Calculated properties

Within r2SCAN, Heusler Ru₂TiSn (Fm3̄m, No. 225) is found to have a ρ_calc of 10.01 g/cm³, an energy above the convex hull of competing phases of -135 meV per atom and a cohesive energy of 5.76 eV/atom.
Within r2SCAN, the LiHgAsO₄ (213) surface (I4̄, No. 82) is found to have an E_surf of 0.45 J m⁻².
Mg₂Zn (Cmcm, No. 63) was studied in r2SCAN, where its average volume per atom equals 19.1 Å³/atom.
the Pt₃TlAs (101) surface (P4/nmm, No. 129) was studied in r²SCAN+rVV10, where its E_surf equals 0.92 J m⁻².
Cu₂ZnGeTe₃S (Cm, No. 8) was studied in HSE06, where its computed E_g (direct) equals 0.66 eV and its computed band gap in the presence of spin-orbit coupling equals 0.37 eV.
Co₁₂Si₁₈C (P31m, No. 157) (without spin polarization) was studied in r2SCAN, where its ΔE_f equals -0.22 eV/atom.
YZrN₂ (R3̄m, No. 166) was studied in revTPSS, where its magnetic moment per atom equals 0.00 μ_B/atom.
Au₂InGa (P2₁/m, No. 11) was studied in r2SCAN, where its compression modulus equals 75 GPa.
the ScTaRu₂ (331) surface (Fm3̄m, No. 225) was studied in r²SCAN+rVV10, where its E_surf equals 3.03 J m⁻².
Ca₃Pt₂Al (Fd3̄m, No. 227) was studied in r2SCAN, where its ρ_calc equals 6.69 g/cm³, its energy above the convex hull of competing phases equals 171 meV per atom, its cohesive energy equals 4.30 eV/atom and its Fermi-level density of states equals 0.47 per eV per atom.
Within r2SCAN, Cu₂MoO₄ (P1̄, No. 2) is found to have a shear elastic modulus of 20 GPa and an elastic modulus of 52 GPa.
The (10-14) surface of calcite-type InBO3 (R-3c) was studied in r²SCAN+rVV10, where its E_surf equals 1.11 J m⁻².
the CaRuO₄ (001) surface (I4₁/a, No. 88) was studied in RPBE (remark: relaxed again to a volume 10% larger than its try's), where its O adsorption energy (RPBE) equals 3.15 eV, its Cl adsorption energy (RPBE) equals 0.68 eV and its ΔE_O* − ΔE_Cl* (RPBE) equals 2.47 eV.
Within HSE06, Ba2CaMoO6 (Fm-3m) is found to have a computed E_g (direct) of 3.53 eV and a computed band gap in the presence of spin-orbit coupling of 3.47 eV.
A neutral V_Rh center in Ti₂Rh₅Ga (Pbam, No. 55) was studied in r2SCAN, where its change in net magnetic moment per vacancy equals 0.00 Bohr magnetons.
Within r2SCAN, Pr₃RuSi₃ (C2/m, No. 12) is found to have a compression modulus of 80 GPa.